r2SCAN+D3(BJ)-ATM predicts that Na1 Rh1 S2 (P-3m1) (+2% strain along the [11-20] axis, no transverse cell relaxation) has a theoretical smallest direct gap of 1.362 eV.